Within HSE06, a 2D slab of ordered W₀.₅Mo₀.₅SSe (+0.8% uniaxial strain along the shortest lattice vector) is found to have a CBM depth below vacuum of 3.9 eV. A 2D slab of ordered Sn₀.₅Ge₀.₅S₂ was studied in PBE, where its CBM depth below vacuum equals 5.4 eV. A 2D slab of AgP₂BiSe₆ was studied in PBE (remark: doubtful), where its CBM depth below vacuum equals 4.3 eV. A sheet of ZrPtSe2Te2 was studied in HSE06@PBE (remark: doubtful), where its CBM depth below vacuum equals 4.4 eV. A sheet of BiIn2SbTe6 was studied in SCAN, where its CBM depth below vacuum equals 5.2 eV. Within revTPSS, a 2D slab of ordered Zn₀.₇₅Cd₀.₂₅Br₂ is found to have a CBM depth below vacuum of 3.4 eV. Within PBE, a 2D slab of indium monosulfide (InS) is found to have a CBM depth below vacuum of 4.7 eV. A sheet of GaSe was studied in PBE, where its CBM depth below vacuum equals 4.0 eV. A sheet of WMoS4 (-1.5% uniaxial strain in its plane, at right angles to a shortest lattice vector) was studied in PBE, where its CBM depth below vacuum equals 4.1 eV. A 2D slab of gallium(II) telluride (GaTe) (strained +2.4% along both in-plane axes) was studied in LDA, where its CBM depth below vacuum equals 4.1 eV. Within PBE, a 2D slab of Mo₃S₄Se₂ (remark: doubtful) is found to have a CBM depth below vacuum of 3.7 eV. Within PBE, a 2D slab of ordered Sb₂Se₀.₅Te₂.₅ (strained +2% along both in-plane axes) is found to have a CBM depth below vacuum of 4.7 eV. Within PBE, a 2D slab of bismuth(III) telluride (Bi₂Te₃) (strained +2% along both in-plane axes) is found to have a CBM depth below vacuum of 4.8 eV. A 2D slab of copper indium selenophosphate (CuInP₂Se₆) (uniaxially strained by +2% along a shortest lattice vector, transverse dimensions unchanged) was studied in PBEsol, where its CBM depth below vacuum equals 4.6 eV. A 2D slab of ordered Sb₂Se₁.₅Te₁.₂₅S₀.₂₅ was studied in HSE06@PBE (remark: doubtful), where its CBM depth below vacuum equals 3.8 eV. Within PBE, a 2D slab of ordered W₀.₇₅Mo₀.₂₅S₁.₇₅Te₀.₂₅ (strained +2.4% along both in-plane axes) (remark: doubtful) is found to have a CBM depth below vacuum of 4.0 eV. Within LAK, a 2D slab of ordered Sn₀.₅Ge₀.₅Se (strained +2.4% along both in-plane axes) (remark: doubtful) is found to have a CBM depth below vacuum of 3.5 eV. Within HSE06, a 2D slab of Bi₃SbTe₆ is found to have a CBM depth below vacuum of 4.2 eV. Within HSE06, a sheet of MnBi2Te4 (+1.6% biaxial strain in its plane) is found to have a CBM depth below vacuum of 3.9 eV. A 2D slab of ordered Hf₀.₅Zr₀.₅SnSe₄ (at the lattice parameters of HfZrSn₂S₈) was studied in r²SCAN, where its CBM depth below vacuum equals 5.1 eV. A 2D slab of ordered W₀.₅Mo₀.₅STe (strained +1% along both in-plane axes) was studied in SCAN, where its CBM depth below vacuum equals 4.1 eV. Within r²SCAN+rVV10, a 2D slab of ordered TiS₀.₅Se₁.₅ (at the lattice parameters of Sn₂SSe₃) is found to have a CBM depth below vacuum of 5.4 eV. Within PBE, a 2D slab of Sb₂SeTe₂ (strained +0.75% along both in-plane axes) (remark: doubtful) is found to have a CBM depth below vacuum of 4.7 eV. A sheet of SnS (on the lattice of SnSe) was studied in HSE06@PBE, where its CBM depth below vacuum equals 3.2 eV. A 2D slab of HgGeTe₂ (strained +2.4% along both in-plane axes) was studied in LDA (remark: doubtful), where its CBM depth below vacuum equals 5.2 eV. Within PBE, a sheet of MgI2 is found to have a CBM depth below vacuum of 2.8 eV. A 2D slab of Hf₂TiS₆ (strained -1.5% along both in-plane axes) was studied in PBE, where its CBM depth below vacuum equals 5.8 eV. Within HSE03, a 2D slab of BiAsSe₂Te (strained +2% along both in-plane axes) (remark: doubtful) is found to have a CBM depth below vacuum of 5.2 eV. A 2D slab of GeSb₂S₂Te₂ (strained +1.6% along both in-plane axes) was studied in rVV10 (remark: doubtful), where its CBM depth below vacuum equals 5.7 eV. Within SCAN, a sheet of HfTiS2Se2 is found to have a CBM depth below vacuum of 5.4 eV. Within PBE+D3(BJ), a 2D slab of ordered In₀.₅Ga₀.₅S₀.₂₅Se₀.₇₅ (remark: doubtful) is found to have a CBM depth below vacuum of 4.6 eV. Within PBE, a sheet of Pd2TeSeS2 (-1% biaxial strain in its plane) (remark: doubtful) is found to have a CBM depth below vacuum of 3.9 eV.